Simulation summary

Compound & Symmetry & Theory & B0 [GPa] & measured \\
\hline
Mg2RuRh & I4/mmm & r²SCAN & 120 & - \\
Fe4CoSb4 & I4/m & r²SCAN & 65 & - \\
Mo3GaSi5 & P2 & r²SCAN & 211 & - \\
Ga4As2O9 & Pmc21 & r²SCAN & 118 & - \\
Ni6CdSnN2 & Fm-3m & r²SCAN & 203 & - \\
Mg3ZnSc8Se16 & P-4m2 & r2SCAN+rVV10 & 66 & - \\
Ta4Ag3Al4C2 & R3m & r²SCAN & 153 & - \\
Ba2In2O5 & Pbam & r²SCAN & 99 & - \\
LiMgScNb6O11 & P3m1 & r²SCAN & 175 & - \\
CsGa3Te4 & P2/m & r2SCAN+rVV10 & 18 & - \\
ZrPtGa & P-62c & r²SCAN & 170 & - \\
Sc6Rh8Pb3 & P-3m1 & r²SCAN & 128 & - \\
3R-CuInO2 & - & r2SCAN+rVV10 & 144 & - \\
MoFeGe & F-43m & r²SCAN & 219 & - \\
Cd2Ga2Te5 & C2 & r2SCAN+rVV10 & 32 & - \\
2H-WS2 & P63/mmc & r2SCAN+rVV10 & 61 & bulk modulus = 61 GPa \\